Calculated properties

Q: What does r²SCAN give for interfacial C at coincident Cu(111)/w-AlN(000-1) (N-terminated) (one solute per 0.72 nm² of interface, lattice-matched at 13:9 surface cells with a 13.9° twist, mismatch strain of -2.2% and -2.2% taken up by AlN) (remark: not checked against measurements; an idealized interface, with no sites tried inside the AlN; may not be fully relaxed; the conductor would break within itself first; the fracture surfaces are metastable)?
A: The E_seg^FS, interstitial solute from bulk Cu to the Cu fracture surface (negative = bound) is -1.47 eV.